According to hybrid DFT (HSE06), the (C_O–Al_Si) defect complex in alpha-quartz SiO₂ (minimum-energy configuration at every charge state) (remark: depends on the cell's size; not checked against measurements) has a lowest of the three principal elastic dipole components, charge +1, Fermi level pinned to the VBM (positive = lattice dilation) of -20.7 eV, an elastic dipole P_mid (intermediate eigenvalue, positive for outward expansion of the crystal), charge +1, EF = VBM of 5.7 eV and a largest principal value of the elastic dipole tensor in charge state +1 with the Fermi level at the VBM (positive for lattice expansion) of 11.7 eV.
According to HISS, Au on Zr's site in monoclinic ZrO2 [P21/c] (net spin 1 μB at charge -2 and 0 μB at charge -3, in a metastable form at charge -2) (remark: it has rearranged away from the named sites; such values missed their lab check) has an Eem for electron capture at q = -2 (vertical, if radiative) of 0.70 eV and a Franck-Condon photoionization energy for electron release from charge -3 of 4.34 eV.
At the RPBE on r2SCAN geometries level, an K atom inserted into amorphous Ta₄N (atom relaxed after insertion at the largest voids, unweighted mean over sites) (remark: not checked against measurements; a learned potential made the glass) shows a dissolution energy relative to bulk K of 4.84 eV.
At the DFT (r2SCAN) level, an O atom (bonded to 1 Ga and 3 Zn; 3.71 Å from the defect) at interstitial H (charge +1; as a hydroxyl; nearest metals Ga at 2.3 Å, Zn at 2.4 Å, Zn at 2.4 Å, Ga at 2.7 Å and Zn at 2.7 Å) in amorphous phase of In-Ga-Zn-O with 1:3:2 cation stoichiometry (remark: such values missed their lab check; a learned potential made the glass) shows a ¹⁷O C_Q of 2.82 MHz and an EFG asymmetry parameter η of 0.69.
According to DFT (r2SCAN), Pt diffusing by the vacancy mechanism in IrSi [Pnma, #62] (Ir-substitutional, in a pair with V_Ir, axes chosen so that c > a > b) (remark: not checked against measurements; an upper bound; activation energies built on it missed their lab check) has a migration barrier Em (∥ [010]) of 3.08 eV, an upper bound on the migration barrier for three-dimensional diffusion of 3.23 eV and a maximum saddle-point energy of the dopant-moving jumps, with the lowest dopant–vacancy pair as zero of 2.80 eV.
According to r2SCAN+rVV10//rev-vdW-DF2, an adlayer of dmap on Ni/Si-terminated NiSi(010) (axes b < a < c) (1.73 nm² cell, dmap: 1-dimethylamino-2-propoxide) (remark: not checked against measurements) has a mean energy of formation per adspecies at a surface density of 4.0 nm⁻², relative to CH₄, H₂O, NH₃ and H₂ gases of 3.66 eV.
At the r2SCAN-D4//ωB97X-D3(BJ) level, the gas-phase protolysis Ru(EtCp)(dmpd) + HCOOH → Ru(HCOO)(dmpd) + EtCpH (EtCpH: 1-ethylcyclopentadiene, dmpd: 2,4-dimethylpentadienyl) (remark: the same calculation in ωB97M-V missed its lab check on activation energies; the saddle lies below the separated products) shows an enthalpy of the singlet transition state relative to the separated reactants at 298 K of 133.7 kJ mol⁻¹.
According to DFT (r2SCAN), brittle cleavage along a (101̄0) sheet of Cu solutes occupying Ta lattice sites in TaN [P6̄m2, #187] (WC-type lattice, Cu density 2.95 nm⁻² or 1 in 4 primitive plane cells, charge-neutral cell, cut between atomic layers 1.70 Å apart, exposing N on one side and Ta on the other) (remark: not checked against measurements; r2SCAN probably overstates the clean faces' magnetism; the clean faces are a reconstruction, which may need heat to form) has a change in relaxed cleavage energy per copper atom (energy of segregation from the crystal to the cleaved surface, negative means embrittlement) of -0.56 eV, a change in relaxed work of separation ΔW_sep/W_sep,0 relative to the pure crystal of -6.4 % and an ideal work of separation to form two relaxed surfaces of 3.90 J m⁻².